crystal & symmetry & system & functional & remark & result \\
\hline
bare Mo(110) & - & Ru atom (in C5H5Ru; bonded to 5 C, and to 4 Mo of the surface) of the adsorbed product of the step RuCp2 → Ru(C5H5)* + C5H5*, coverage 0.89 per nm² & PBEsol ΔSCF on r2SCAN+rVV10 geometries & not checked against measurements; the product may have lower forms; less sure for a transition metal in a compound & core-level Ru 3d5/2 binding-energy shift (relative to Ru bonded to 10 C in gaseous RuCp2, after adding the adsorbate-free surface's work function) -1.42 eV \\
the gas-phase dissociation Zn(iPr)2 → Zn(iPr) + iPr & - & - & CCSD(T)//ωB97X-D3(BJ) & not checked against measurements & dissociation energy at 0 K 2.69 eV \\
reaction Ru(MeCp)2(g) + 24 O3(g) → Ru(s) + 12 CO2(g) + 7 H2(g) + 24 O2(g) & - & - & ωB97M(2) with measured sublimation enthalpies & the same calculation in ωB97M-V missed its lab check & reaction enthalpy at 298 K -93.69 eV \\
near-interfacial Si DB (back bonds to 2 O and 1 Si) in the SiO$_{2}$/Si$_{0.75}$Ge$_{0.25}$(110) structure with Si$_{0.75}$Ge$_{0.25}$ constrained in-plane to the Si lattice & - & 1.4 Å deep in a-SiO$_{2}$, measured from interface 1 & HISS & one site in one model; the same calculation in HSE06 missed its lab check & (+1/0) charge transition level above the VBM of Si$_{0.75}$Ge$_{0.25}$ 0.49 eV \\
amorphous multicomponent oxide with In, Ga and Zn cations in a mole ratio of 2:2:1 & - & O atom (bonded to 2 In and 1 Ga; 3.85 Å from the defect) at interstitial H (charge +1; as a hydroxyl; nearest metals Ga at 2.3 Å, Ga at 2.5 Å, Zn at 2.6 Å, In at 2.7 Å and Zn at 3.2 Å) & LAK on r2SCAN geometries & such values missed their lab check; a learned potential made the glass & ¹⁷O QCC (C_Q) 3.33 MHz \\
gas-phase dissociative ionization e⁻ + ZnEt2(AsH3) → ZnEt2⁺ + AsH3 + 2 e⁻ & - & - & ωB97M-V//ωB97X-D3(BJ) & not checked against measurements & 0 K thermochemical limit for the reaction 8.29 eV \\
free-standing (112) slab of tetragonal (P42/nmc) Hf$_{0.5}$Zr$_{0.5}$O$_{2}$ with 12 cation layers & - & indexing cell: 3.6 × 3.6 × 5.2 Å, cation order: alternating Hf/Zr planes, adsorbates: none & PBEsol on r2SCAN+rVV10 geometries & not checked against measurements & energy of the parent bulk crystal relative to the bulk monoclinic (P21/c) phase 106.6 meV per cation \\
the gas-phase dissociative ionization e⁻ + In(CF3)2 → In(CF3)⁺ + CF3 + 2 e⁻ & - & - & B2GP-PLYP-D3(BJ)//ωB97X-D3(BJ) & not checked against measurements & 0 K thermochemical limit for the reaction 8.76 eV \\
single Zn atom on free-standing monolayer 1H-WSe$_{2}$ with a single W vacancy & - & - & rev-vdW-DF2 on r2SCAN+rVV10 geometries & the same calculation in r2SCAN+rVV10 missed its lab check & E$_{sheet}$ + E$_{free}$ atom − E$_{sheet}$+atom at the most stable site 2.22 eV; energy of the lowest-energy site referenced to the adatom on the pristine sheet -2.07 eV \\
otherwise hydrogen-covered silicon (001)-(2×1) surface & - & reaction SiH2Cl2(g) → SiHCl2* + H* (dissociative adsorption) at the two atoms of one dimer (bare Si and bare Si), surface supercell of 2.36 nm² & RPBE//r2SCAN+rVV10 & not checked against measurements & precursor-state adsorption energy before reaction (negative = bound) 0.15 eV; reaction energy with the separated reactants as the zero of energy, to the product -1.70 eV \\
wurtzite GaN with Ge on 6.25% of the cation sites and compensating vacancies on 2.08% of the cation sites & - & stress-free, one quasi-random Ga44Ge3N48 cell & LDA & not checked against measurements & κ$_{⊥}$ (static, perpendicular to c, fixed strain) 9.95; static dielectric constant parallel to c at constant strain, ε$_{∥}$^S 10.87 \\
amorphous InGaZnO$_{4}$ with one O atom replaced by F & - & host O site (original neighbors: Ga 1.86 Å, Zn 1.97 Å, In 2.21 Å), Fermi level: CBM, references: 1/2 F$_{2}$, 1/2 O$_{2}$ & DD-PBE0 & a learned potential made the glass; not checked against measurements; one site in one model & formation energy of the defect in the +1 charge state -0.27 eV \\
acac adsorbed on Ir(111) & - & acac: acetylacetonate & rev-vdW-DF2 & - & shortest O–Ir bond length between adsorbate and surface 2.02 Å; shortest C–Ir bond length between adsorbate and surface 2.13 Å; r$_{max}$(C–C), adsorbate-internal bonds 1.56 Å; longest carbon-oxygen bond length in the adsorbate 1.38 Å \\
amorphous multicomponent oxide with In, Ga and Zn cations in a mole ratio of 2:1:2 & - & O atom (bonded to 3 In at 2.09 to 2.24 Å), defect-free quenched configuration #3 & HSE06 on r2SCAN geometries & such values missed their lab check; a learned potential made the glass; the sign means little, as η is near 1 & ¹⁷O QCC (C_Q) 4.20 MHz \\
interstitial molecular O$_{2}$ in amorphous In-Ga-Zn-O with In:Ga:Zn of 1:3:6 & - & E$_{F}$ = E$_{CBM}$, with respect to O$_{2}$(g), site bordering a void, geometry at charge 0: spin-triplet O$_{2}$, both O atoms without metal bonds & HSE & a learned potential made the glass; not checked against measurements, and a related check on crystals missed; without dispersion; one site in one model & formation energy of the defect in the 0 charge state 0.14 eV; formation energy of the defect in the -1 charge state -0.44 eV; formation energy of the defect in the -2 charge state -1.01 eV \\
a-GaZnO (Ga:Zn = 5:1) & - & Ga atom (with a share of the trapped electrons; neighbours O at 1.92, 1.92 and 1.93 Å; H at 2.15 Å; nearest metal Ga at 2.44 Å; 1.54 Å from the defect) at an O vacancy holding one H (charge -1; as H on metal; the missing O was bonded to 3 Ga; nearest metals Ga at 1.5 Å, Ga at 1.7 Å, Ga at 1.9 Å, Ga at 3.3 Å and Ga at 3.5 Å) & r²SCAN & such values missed their lab check; a learned potential made the glass; metals trap two of the electrons, and in HSE06 such forms are almost never as stable as charge +1 & nuclear quadrupole coupling constant C_Q of ⁷¹Ga -30.4 MHz; electric field gradient asymmetry parameter 0.08 \\
bare W(110) & - & reaction Ru(EtCp)2 → Ru(EtCp)* + EtCp* (Ru(EtCp)2 = bis(ethylcyclopentadienyl)ruthenium) at a full inhibitor layer of butanal (bound by butanal → C4H7O* + ½ H2; 4.0 per nm²), 1.48 nm² cell, gas at 10 Pa & transition-state theory on r2SCAN+rVV10 & not checked against measurements; from a constrained structure, not a true saddle; the inhibitors move aside, over an unknown barrier; with estimated vibrations & log10 of the pre-exponential factor for the reaction from the adsorbed state in s⁻¹ at 250 °C 12.6; log10 of the forward rate constant from the adsorbed state (s⁻¹) at 250 °C -39.9 \\
wurtzite BeO & P6$_{3}$mc, no. 186 & As$_\text{Be}$ defect & DD-RSH-CAM & the host's gap may be too wide & transition level ε(-3/-1) measured from the VBM 8.45 eV; transition level ε(-3/-1) measured down from the CBM 3.22 eV \\
a-Ga$_{2}$O$_{3}$ & - & O atom (neighbours Ga at 1.89 Å (which has 5 O), Ga at 1.90 Å (4 O), Ga at 1.93 Å (4 O); 3.84 Å from the defect) at an O vacancy (charge +2; the missing O was bonded to 3 Ga; nearest metals Ga at 1.7 Å, Ga at 2.0 Å, Ga at 2.0 Å, Ga at 3.0 Å and Ga at 3.5 Å), 1 eV broadening applied, energy calibrant: measured ZnO peak & r2SCAN with half a core hole & such values missed their lab check; a learned potential made the glass; includes a lasting rearrangement of the glass & X-ray absorption onset E$_{onset}$ at the O K edge (0.25 Mb criterion) 533.03 eV; O K-edge XAS intensity-weighted average energy (IWAE, 528–548 eV) 539.12 eV; O K-edge XAS peak position (1st of 3 peaks) 535.5 eV; absorption peak position E$_{peak}$ at the O K edge (peak 2 of 3) 537.5 eV; energy of the 3rd of 3 peaks in the O K-edge XAS spectrum 539.4 eV \\
B substituting for one Si atom at a depth of 2.1 Å in Sc-terminated ScSi(010) & - & axes c < a < b & r2SCAN+rVV10 on rescaled rev-vdW-DF2 geometries & the same calculation in rev-vdW-DF2 missed its lab check on pure metals; run without spin, though it may be magnetic; reference state: run without spin, though it may be magnetic & energy of the impurity at this site relative to the same kind of site 5.4 Å deep (negative means more stable here) -0.03 eV \\
bare TiN(100) slab & - & reaction MoF6 → MoF6* (between the inhibitors) at a full inhibitor layer of aniline (bound by aniline → C6H6N* + ½ H2; 4.5 per nm²), less one molecule per cell,, 1.78 nm² periodic slab, gas held at 10 Pa & transition-state theory on optB88-vdW//r2SCAN+rVV10 & not checked against measurements; from a constrained structure, not a true saddle; the adsorbed precursor is ionized, so this holds only at about one per cell; the top may be a constrained point on the way into the layer; with estimated vibrations & log10(net TOF / s⁻¹) at 250 °C, without competing reactions 4.2; log10(net TOF / s⁻¹) at 400 °C, without competing reactions 4.1; log10(net TOF / s⁻¹) at 550 °C, without competing reactions 4.1 \\
hydroxylated α-Al2O3(0001), with 15.3 bridging OH per nm² & - & band of the bend of OH bonded to two Al and Hf (the higher in wavenumber of 2 such; 2 modes per cell) at the reacting site before the step O-H* + O-HfCl3* → (O)2HfCl2* + HCl (earlier: HfCl4 binds at O-H and loses Cl as HCl), 1.4 nm² cell & r2SCAN+rVV10 & such values missed their lab check in r2SCAN+rVV10 & intensity-weighted band centre (harmonic) 1106 1/cm; harmonic band position after H → D exchange 825 1/cm \\
Ta & Im$\bar{3}$m, no. 229 & Cu diffusion via vacancies, substitutional on the Ta site, paired with V_Ta & optB86b-vdW on r2SCAN geometries & not checked against measurements & 3D migration barrier 0.98 eV; highest transition-state energy among the impurity hops, referenced to the ground-state impurity–vacancy complex 0.98 eV; impurity–vacancy binding energy (positive if attractive) 0.38 eV \\
a-TiO$_{2}$ (4.1 OH/nm²) & - & reaction O-H* + MoCl5 → O-MoCl4* + HCl at a full inhibitor layer of ethanol (bound by EtOH + OH* → C2H5O* + H2O; 4.1 per nm²), less one molecule per cell,, supercell area of 1.46 nm² & HSE06-D3(BJ)//r2SCAN+rVV10 & not checked against measurements; from a constrained structure, not a true saddle; one patch of a glass that a learned potential made; the products lie above the transition state & apparent activation energy relative to the separated reactants -0.53 eV; shift of the transition-state energy by the inhibitor, inhibited less uninhibited surface, each at its best site 0.59 eV \\